Relaxed structures from a DFT study of interstitial O near the interface of amorphous HfO2 on amorphous InGaZnO4

They can include metastable forms and reference structures, such as a clean host or a free molecule. Learned potentials proposed many of the starting structures, and made any amorphous part.

A periodic cell (Ga40Hf80In40O321Zn40, charge +1, net moment 1 μB), relaxed in HSE06:
521
Lattice="11 11 0 -11 11 0 0 0 26.3517" pbc="T T T"
O -4.939 8.41 0.107
O 6.051 8.434 0.113
O -3.115 12.062 0.057
O 7.887 12.071 0.052
In -9.275 9.327 0.236
In 1.711 9.338 0.243
O 4.354 5.747 0.435
O 4.369 16.723 0.421
O -5.808 11.089 0.475
O 5.178 11.111 0.474
Ga 0.873 4.345 0.721
O -7.563 8.284 0.66
O 3.425 8.303 0.665
Ga 0.881 15.34 0.721
In -1.452 2.151 0.89
O -0.603 5.626 0.882
In -1.458 13.156 0.89
O -0.592 16.615 0.875
Zn -5.758 13.029 1
Zn 5.233 13.044 1.005
O 0.179 7.996 1.129
O 0.215 18.978 1.122
O -3.331 9.788 1.517
O 7.674 9.801 1.515
Zn -4.023 7.493 1.591
Zn 6.976 7.495 1.58
O -3.811 5.425 1.688
O -3.805 16.432 1.661
In -6.149 9.57 1.815
In 4.843 9.583 1.806
In -1.294 9.554 1.878
O -10.241 10.299 1.858
O 0.75 10.313 1.862
In -9.104 12.045 1.917
In 1.896 12.056 1.915
In -1.285 20.545 1.859
O 0.791 2.857 1.994
O 1.84 5.388 1.983
O 0.786 13.858 1.998
O 1.855 16.374 1.99
Zn -3.72 11.601 2.071
Zn 7.276 11.609 2.06
Ga -1.992 5.518 2.213
In 3.626 6.626 2.197
O -7.34 13.157 2.201
O 3.657 13.171 2.216
Ga -1.991 16.524 2.207
In 3.641 17.61 2.174
O -2.227 7.45 2.334
O -2.21 18.459 2.291
O -4.383 13.429 2.374
O 6.618 13.434 2.367
Ga 0.641 6.784 2.464
Ga 0.666 17.78 2.467
O -1.747 3.682 2.622
O -1.753 14.684 2.611
O -1.741 11.898 2.661
O 9.26 11.905 2.66
O -5.654 7.75 2.777
O 5.349 7.764 2.766
O -7.773 10.452 2.819
O 3.216 10.462 2.824
Zn 2.958 3.787 2.891
Zn 2.97 14.798 2.925
Zn -4.808 15.232 2.87
Zn 6.194 15.223 2.92
O 1.977 7.843 3.115
O 2.006 18.828 3.127
O -5.125 10.847 3.403
O 5.865 10.855 3.392
O 4.512 4.907 3.456
O 4.515 15.927 3.492
O -0.538 5.938 3.637
Ga -9.335 9.624 3.567
Ga 1.649 9.633 3.568
O -0.528 16.941 3.624
Zn -6.737 11.946 3.703
Zn 4.253 11.947 3.711
In 0.118 3.865 3.784
Zn -2.827 13.472 3.832
Zn 8.179 13.461 3.826
In 0.114 14.869 3.779
O -0.714 9.307 3.937
O -0.703 20.303 3.918
O -9.755 11.61 4.092
O 1.23 11.62 4.097
In -1.902 7.605 4.523
O -3.346 17 4.473
In -1.887 18.609 4.502
O 2.007 4.016 4.582
O -3.367 5.989 4.572
In -0.795 11.384 4.597
In 10.215 11.378 4.58
O 2 15.022 4.608
In -5.219 7.152 4.729
In 5.785 7.191 4.722
Ga 6.855 10.377 4.835
O 3.679 6.849 4.945
Ga -4.146 10.373 4.857
O -3.739 8.633 4.99
O 7.279 8.643 4.981
O 6.806 14.261 5.031
O 3.693 17.841 5.022
O -4.191 14.261 5.051
O -0.77 2.638 5.174
O -2.798 11.648 5.247
O 8.197 11.653 5.232
O -0.805 13.67 5.168
O -8.906 9.453 5.427
O 2.084 9.452 5.427
O -7.222 12.707 5.401
O 3.76 12.724 5.407
In 3.646 4.846 5.534
In 3.612 15.843 5.596
Ga -3.725 15.838 5.841
Ga -3.752 4.795 5.917
Ga 3 8.026 6.129
In -8.947 11.627 6.079
In 2.034 11.622 6.076
Zn 5.476 13.139 6.05
Zn -5.525 13.152 6.072
Ga -7.955 8.074 6.166
O -4.98 11.102 6.347
O 5.99 11.086 6.317
O -5.345 16.63 6.284
O -5.39 5.556 6.361
O -1.064 18.519 6.438
O -1.086 7.513 6.463
O -0.005 10.767 6.507
O -0.015 21.758 6.48
O 4.742 8.482 6.728
Zn 0.393 19.813 6.739
O -6.211 8.511 6.754
Zn 0.379 8.815 6.754
Ga -0.33 3.042 6.917
Ga -0.385 14.097 6.913
Ga -3.21 11.978 7.096
Ga 7.771 11.962 7.075
O -2.634 15.916 7.315
O 0.086 4.761 7.381
O -2.661 4.888 7.404
O 1.803 7.444 7.376
O 0.115 15.804 7.379
O 1.852 18.495 7.414
Ga -6.074 10.178 7.509
Ga 4.885 10.152 7.462
O 1.034 1.923 7.591
O 3.309 4.534 7.553
Ga -1.226 6.084 7.562
O 1.008 12.97 7.56
Ga -1.213 17.111 7.57
O -1.771 2.163 7.749
Zn -5.354 7.009 7.7
Zn 5.568 6.972 7.714
O -7.821 10.742 7.706
O 3.166 10.782 7.72
O -4.495 13.236 7.74
O 6.514 13.235 7.701
O 3.213 15.44 7.655
O -1.775 13.168 7.751
Zn 1.745 5.615 8.065
O -2.468 10.624 8.104
O 8.481 10.59 8.072
Zn 1.73 16.711 8.129
In 10.418 11.393 8.419
In -0.546 11.444 8.453
O -3.73 7.306 8.673
O 7.203 7.266 8.686
O 0.617 9.568 8.85
Zn 2.249 13.737 8.755
O 0.629 20.578 8.824
In -3.146 3.437 8.927
In -3.231 14.546 8.879
O 5.779 10.392 9.02
O -5.165 10.45 9.054
Zn 2.061 2.259 9.155
O -6.392 6.473 9.239
In 7.574 9.18 9.243
Ga -8.594 10.022 9.245
Ga 4.2 4.557 9.252
O 4.516 6.464 9.252
O -0.677 6.614 9.305
In -3.358 9.211 9.264
Ga 2.392 10.069 9.257
Ga 4.328 15.596 9.277
O -0.68 17.749 9.289
Zn 5.559 12.373 9.424
Zn -5.414 12.461 9.466
O 4.029 13.729 9.515
O -7.045 13.708 9.556
Ga -0.044 8.278 10.018
O 3.62 8.933 10.002
O -7.297 8.95 9.976
O -1.613 15.077 10.048
O -4.894 15.499 9.998
O 6.178 15.505 10.008
O 2.419 5.392 10.089
O 2.475 16.54 10.082
Ga -0.059 19.381 10.053
O -8.827 11.463 10.302
O 2.054 11.474 10.34
O 7.206 12.954 10.292
O -0.881 0.899 10.384
O -3.703 13.096 10.364
In -4.587 6.631 10.537
In 6.322 6.597 10.546
Ga 3.17 7.147 10.529
O -0.936 11.972 10.474
Ga 3.248 18.218 10.536
O -1.932 3.927 10.596
O -1.649 8.97 10.563
O 1.452 14.012 10.634
O -1.715 20.016 10.571
Ga -1.324 16.744 10.73
Ga -1.315 5.648 10.763
O 1.371 2.742 10.933
O 1.411 7.864 11.086
O -4.456 8.802 11.065
O 6.485 8.763 11.065
Ga 4.925 9.84 11.081
Ga -6.015 9.878 11.074
O 1.449 18.977 11.061
O -5.939 11.708 11.245
O 4.988 11.672 11.229
In 8.367 11.669 11.367
In 3.317 12.844 11.439
In -0.488 13.889 11.367
In -2.801 11.678 11.511
Ga 1.72 4.395 11.6
O -2.758 6.408 11.582
Zn 0.666 11.244 11.615
Zn -10.346 11.57 11.56
In -7.616 12.843 11.573
Ga 1.853 15.575 11.588
O -2.812 17.385 11.583
Zn 6.798 14.34 11.702
Zn -4.348 14.284 11.849
O 0.07 16.203 11.816
O 0.034 5.17 11.914
O 4.531 6.74 11.871
O -6.386 6.756 11.863
O 3.572 14.943 12.044
O 3.471 3.92 12.178
In -1.109 3.221 12.474
In -2.292 8.37 12.524
In -2.378 19.43 12.493
O 0.208 20.908 12.551
O 0.197 9.781 12.665
O -2.096 14.769 12.718
O -6.666 9.461 12.772
O 4.249 9.461 12.778
Ga 4.372 5.27 12.936
O 7.938 13.152 12.897
Ga 4.529 16.229 12.865
Ga 1.038 19.308 12.931
Ga 1.067 8.208 12.992
O -2.705 10.375 13.027
O 8.093 10.489 12.991
O -0.204 12.545 13.006
O -3.745 12.806 13.03
O -0.241 1.518 13.178
O 2.601 12.036 13.228
O 6.225 15.517 13.157
O -4.902 15.565 13.198
O -8.366 11.999 13.311
O -0.594 18.392 13.272
O -0.579 7.357 13.39
O 2.04 17.634 13.376
O 2.056 6.618 13.475
Zn -5.411 8.268 13.48
Zn 5.538 8.364 13.532
O 1.249 14.877 13.473
O 1.145 3.835 13.622
Zn -3.202 5.776 13.743
O -1.77 15.578 13.681
Zn -3.46 16.885 13.739
O -3.72 7.604 13.79
O 7.245 7.728 13.82
Zn -0.856 10.746 13.936
Zn 10.203 10.701 13.936
O -1.601 4.561 14.007
Hf 0.317 16.64 13.999
Zn -7.71 10.299 14.118
Zn 3.233 10.354 14.108
Hf 0.255 5.641 14.169
Hf 1.351 13.088 14.387
Hf 1.397 2.045 14.486
Hf 7.388 11.964 14.619
O 1.865 8.817 14.732
O 4.259 16.49 14.687
O 1.85 19.8 14.663
O 4.232 5.502 14.78
Hf -3.734 11.962 14.801
O 5.624 13.251 15.071
Hf 2.99 18.124 15.235
Hf 2.993 7.135 15.314
O -6.278 8.167 15.303
O -5.459 13.249 15.266
O 4.731 8.191 15.351
O 8.899 10.857 15.389
Hf 5.674 15.228 15.397
O -2.122 10.898 15.462
O -10.405 11.259 15.491
O 0.601 11.293 15.454
Hf -5.369 15.222 15.463
O -3.636 16.126 15.603
O -3.65 5.18 15.689
O 6.043 10.816 15.706
O 8.391 13.332 15.728
O -2.628 13.388 15.732
O -0.834 16.833 15.701
O -5.073 10.776 15.781
O 2.806 13.563 15.804
O 1.633 16.644 15.756
O 1.647 5.646 15.861
O -0.803 5.967 15.932
O -8.193 13.543 15.899
O 0.034 13.792 15.862
O 0.048 2.744 15.955
O -7.783 10.684 16.032
O 3.29 10.739 16.017
Hf -1.821 4.229 16.213
Hf -1.877 15.216 16.291
Hf 4.483 12.251 16.508
Hf -1.05 1.108 16.573
Hf -1.022 12.146 16.566
Hf -6.588 12.185 16.622
Hf -9.695 9.712 16.702
Hf 1.298 9.736 16.692
Hf -5.185 8.97 16.802
Hf 5.846 9.041 16.802
O -3.498 8.003 16.948
O 7.494 7.998 16.958
O -0.209 8.252 17.126
O 2.368 18.834 17.095
O -0.252 19.179 17.066
O 2.383 7.862 17.154
O 5.371 15.28 17.326
Hf 1.745 14.323 17.433
O -5.569 15.37 17.405
Hf 0.553 17.35 17.359
Hf 1.719 3.327 17.509
Hf 0.573 6.398 17.457
O -0.15 15.322 17.631
O -0.14 4.312 17.676
O -0.517 10.609 17.802
O 10.473 10.552 17.802
O -5.931 7.39 17.929
O 5.072 7.421 17.946
O -2.706 4.582 17.979
O 5.821 12.462 18.021
O -2.711 15.646 17.999
Hf -1.967 8.747 18.14
O -5.178 12.477 18.067
Hf -1.965 19.727 18.14
Hf -4.236 6.081 18.159
O 3.449 13.289 18.23
Hf -4.309 17.135 18.238
O -1.682 1.931 18.307
O -8.771 10.261 18.349
O 2.243 10.267 18.332
O -1.679 12.992 18.287
O -7.553 13.28 18.297
O -5.943 9.934 18.498
O 5.079 9.929 18.515
O -3.06 10.39 18.547
O 7.935 10.369 18.532
O 2.064 16.151 18.487
O 2.08 5.133 18.566
O 1.011 12.969 18.616
O 1.006 1.968 18.703
Hf -7.473 8.497 19.025
Hf 3.514 8.513 19.03
Hf 5.204 14.201 19.137
O -2.871 7.171 19.211
Hf -5.801 14.214 19.184
O -2.887 18.196 19.244
Hf -1.187 3.723 19.32
O -0.423 6.138 19.328
Hf -1.156 14.761 19.336
O -0.421 17.13 19.294
Hf -1.329 11.398 19.634
Hf 9.682 11.368 19.649
O -5.156 5.271 19.697
O 1.65 7.773 19.701
Hf 6.301 11.25 19.734
Hf -4.7 11.253 19.75
Hf -8.464 11.825 19.721
Hf 2.54 11.839 19.669
O 1.666 18.779 19.689
O -5.182 16.315 19.781
O -1.026 9.021 19.953
O -1.013 19.988 19.958
O -4.179 13.518 20.186
O 6.821 13.482 20.162
O 4.536 12.27 20.348
Hf 1.373 16.777 20.327
Hf 1.36 5.764 20.381
O -6.454 12.269 20.389
O -2.366 4.739 20.552
O -8.008 9.915 20.617
O 2.977 9.933 20.609
O -10.467 11.157 20.626
O 0.524 11.179 20.604
O -2.359 15.759 20.553
O 0.396 4.031 20.736
O -6.742 7.592 20.658
O 4.238 7.609 20.678
O -1.28 13.179 20.744
O 0.429 15.032 20.708
O -1.293 2.153 20.759
O -6.84 14.825 20.818
O 4.166 14.824 20.778
Hf -1.754 6.647 20.928
O 8.101 11.145 20.898
O -2.902 11.172 20.907
Hf -1.745 17.67 20.928
Hf 0.781 9.129 21.043
Hf 0.793 20.115 21.049
O -5.015 9.916 21.432
O 5.979 9.927 21.441
O -8.736 12.998 21.403
O 2.264 13.002 21.367
Hf 4.65 5.732 21.631
Hf 4.663 16.712 21.586
Hf -3.512 3.539 21.738
O 0.144 7.034 21.748
O 0.16 18.023 21.727
Hf -3.503 14.57 21.759
Hf 0.373 2.231 21.884
O -3.08 7.826 21.86
Hf 0.383 13.225 21.877
O -3.076 18.827 21.879
O 2.526 5.928 21.992
O 2.534 16.918 21.951
O -4.496 5.216 22.281
Hf -6.812 9.219 22.258
Hf 4.175 9.229 22.254
Hf -6.884 13.33 22.338
Hf 4.111 13.327 22.309
O -4.503 16.222 22.321
Hf -3.098 9.776 22.38
Hf 7.891 9.778 22.392
O 2.071 8.692 22.6
O -0.927 9.565 22.565
O 2.084 19.67 22.601
O -0.926 20.556 22.568
O -6.966 11.218 22.847
O 4.027 11.232 22.839
O -2.055 5.645 22.865
O -4.85 13.43 22.896
O 6.14 13.418 22.88
O -2.053 16.637 22.862
O -5.912 7.388 23.086
O 5.08 7.398 23.098
O -2.315 2.908 23.242
O 4.137 4.291 23.23
O -2.297 13.904 23.238
O 4.141 15.285 23.195
Hf 1.54 17.94 23.429
O 0.605 0.817 23.46
O 0.382 3.387 23.533
Hf 1.525 6.97 23.452
O 0.607 11.819 23.453
O 0.395 14.391 23.521
Hf -3.757 6.734 23.561
Hf -3.749 17.736 23.577
O -2.493 11.124 24.002
O 8.509 11.115 24.008
O -3.752 8.775 24.101
O 7.249 8.772 24.116
Hf -1.318 4.421 24.341
O -7.75 13.104 24.303
O 3.252 13.122 24.29
Hf -1.306 15.419 24.339
Hf -0.609 10.422 24.372
Hf 10.396 10.415 24.371
O -7.032 9.264 24.502
O 3.96 9.281 24.5
O 0.087 6.028 24.589
O -4.883 11.317 24.581
O 6.118 11.315 24.578
Hf -3.68 12.986 24.57
Hf 7.302 13.001 24.577
O 0.098 17.024 24.579
O 2.951 6.36 24.697
O 2.962 17.335 24.68
O -5.11 5.847 24.883
O 0.615 8.64 24.895
Hf -6.879 11.236 24.873
Hf 4.122 11.249 24.868
O -5.11 16.87 24.904
O 0.621 19.636 24.891
Hf 1.196 2.064 25.008
Hf 1.198 13.066 25.004
Hf 3.991 4.375 25.192
Hf 3.993 15.356 25.16
O -2.511 6.367 25.258
Hf -6.42 7.424 25.314
Hf 4.573 7.442 25.322
O -2.495 17.357 25.256
O -2.772 3.616 25.589
O -2.761 14.602 25.586
O 5.556 14.081 25.731
Hf -3.723 10.028 25.784
Hf 7.285 10.034 25.785
O -5.446 14.098 25.751
O -0.207 0.807 25.921
O -0.268 3.346 25.941
Hf -0.846 7.285 25.856
O -1.701 9.253 25.877
O -0.21 11.807 25.914
O -0.26 14.34 25.936
Hf -0.829 18.278 25.857
O -1.691 20.247 25.887
O 2.248 3.701 26
O 2.253 14.698 25.996
O -8.621 11.379 26.122
O 2.375 11.395 26.119
Zn -4.158 4.824 26.241
Zn -4.148 15.811 26.224
